Formula & Space group & Method & Remark & Formation energy [eV/atom] \\
\hline
scandium nickel aluminum nitride (ScNiAlN) & P4/nmm & BEEF-vdW & doubtful: it includes the strain energy of another functional's geometry & -0.91 \\